| Formula | Case | Theory | Remark | Quadrupole coupling C_Q of ⁶⁷Zn [MHz] | Field-gradient asymmetry η |
|---|---|---|---|---|---|
| InGaZnO4 quenched into the amorphous state at 270 K ps⁻¹ | Zn atom (neighbours O at 1.97, 2.01 and 2.01 Å; H at 1.80 Å; nearest metal Ga at 2.78 Å; 1.8 Å from the defect) at an O vacancy holding one H (charge +1; as H on metal; the missing O was bonded to 1 In, 1 Ga and 1 Zn; nearest metals Ga at 1.8 Å, Zn at 1.9 Å, In at 2.2 Å, Zn at 3.2 Å and Ga at 3.2 Å) | r2SCAN | such values missed their lab check; a learned potential made the glass | -20.0 | 0.76 |